YGaO$_{2}$S (P4mm)
functional: r2SCAN
maximum zone-centre vibrational frequency of the computational cell: 658.1 cm-1

Pb$_{3}$CdTe$_{2}$S$_{2}$ (Pmmm)
functional: SevenNet-l3i5 (machine-learned potential)
maximum zone-centre vibrational frequency of the computational cell: 136.1 cm-1

BaCd$_{2}$N$_{2}$ (P$\bar{3}$m1)
functional: PET-OMAD-S (machine-learned potential)
maximum zone-centre vibrational frequency of the computational cell: 437.5 cm-1

tetragonal tungsten trioxide (P4/nmm), -3.6% biaxial strain in the (100) plane
functional: HSE06
remark: doubtful: the cell's symmetry or starting geometry may have kept it from a lower structure
maximum zone-centre vibrational frequency of the computational cell: 1109 cm-1
strain energy per atom: 74.50 meV per atom
average in-plane normal stress (+ tensile, − compressive): -1.820 GPa

Ra2Be4AsP3 (Amm2)
functional: HSE06
maximum zone-centre vibrational frequency of the computational cell: 567.0 cm-1
alloy formation enthalpy from the I4/mmm parent compounds RaBe$_{2}$P$_{2}$ and RaBe$_{2}$As$_{2}$: 2.307 meV per atom

ZrNb$_{3}$N$_{4}$ (Pm$\bar{3}$m)
functional: PET-MAD-S 1.6 (machine-learned potential)
maximum zone-centre vibrational frequency of the computational cell: 489.6 cm-1

CdHgS2 (P-4m2)
functional: PBEsol
maximum zone-centre vibrational frequency of the computational cell: 282.7 cm-1
alloy formation enthalpy from the F$\bar{4}$3m parent compounds CdS and HgS: 3.683 meV per atom

Cs$_{2}$NiF$_{5}$ (P4/mmm), -3.6% uniaxial strain along [001], other dimensions held
functional: HSE06
maximum zone-centre vibrational frequency of the computational cell: 577.6 cm-1
maximum spin magnetic moment on a single atom: 0.871 Bohr magnetons
strain energy per atom: 6.563 meV per atom
longitudinal stress in uniaxial tension (+) or compression (−): -2.901 GPa

K3BAs2 (C2/c)
functional: r2SCAN
maximum zone-centre vibrational frequency of the computational cell: 995.2 cm-1

NaCuHgSnSSe$_{3}$ (P1)
functional: r2SCAN
maximum zone-centre vibrational frequency of the computational cell: 317.0 cm-1
alloy formation enthalpy from the Cm parent compounds Na$_{2}$HgSnSSe$_{3}$ and Cu$_{2}$HgSnSSe$_{3}$: 12.79 meV per atom

Sr3CaS3O (Amm2)
functional: MACE-MPA-0+D3(BJ) (machine-learned potential)
maximum zone-centre vibrational frequency of the computational cell: 299.9 cm-1
alloy formation enthalpy from the Cmmm parent compounds Sr$_{3}$CaO$_{4}$ and Sr$_{3}$CaS$_{4}$: 105.1 meV per atom

barium peroxide (Immm)
functional: r2SCAN
maximum zone-centre vibrational frequency of the computational cell: 870.6 cm-1